First-principles data

crystal, symmetry, system, theory, remark, result
ZrTa2C3, Immm, -, GGA-PBE, -, density of electronic states g(E) within roughly 0.2 eV on either side of the Fermi level 0.295 states/eV per atom
Fe2SSe, P4mm, -, rev-vdW-DF2, -, density of electronic states g(E) within roughly 0.2 eV on either side of the Fermi level 0.632 states/eV per atom; average vF 2.734 10⁵ m/s
PdAuSn8(100) surface, C222, film thickness 9.9 Å, DFT-LDA, -, density of electronic states g(E) within roughly 0.2 eV on either side of the Fermi level 0.524 states/eV per atom
Ge2Si, I4/mmm, "sheet, 1 layer", rev-vdW-DF2, doubtful, density of electronic states g(E) within roughly 0.2 eV on either side of the Fermi level 0.457 states/eV per atom
NbB, -, "(001) film, about 8 Å thick", GGA-PBE, doubtful, density of electronic states g(E) within roughly 0.2 eV on either side of the Fermi level 0.293 states/eV per atom
IrPtAu2(11-20) surface, P-6m2, film thickness 6.9 Å, r²SCAN, -, density of electronic states g(E) within roughly 0.2 eV on either side of the Fermi level 0.883 states/eV per atom
PtAg3(111) surface, Pm-3m, film thickness 4.6 Å, GGA-PBEsol, doubtful, density of electronic states g(E) within roughly 0.2 eV on either side of the Fermi level 0.369 states/eV per atom
CuInAl, -, "(110) film, about 9 Å thick, with Tl for the outermost In", DFT-LDA, doubtful, density of electronic states g(E) within roughly 0.2 eV on either side of the Fermi level 0.460 states/eV per atom